At the DFT (r2SCAN) level, a slab cut parallel to the (001) plane of Pb₂RuBiO₆ (lead ruthenium bismuth oxide) (~8 Å thick, indexed on the ordered crystal's axes, outermost Pb replaced by Ba) shows a total magnetic moment per atom of 0.30 μ_B/atom. At the r2SCAN+SOC level, the (100) surface of ScZrS (space group P4/nmm) (9.0 Å film) (remark: doubtful: it includes the strain energy of another functional's geometry) shows a surface energy per unit area of 1.45 J/m².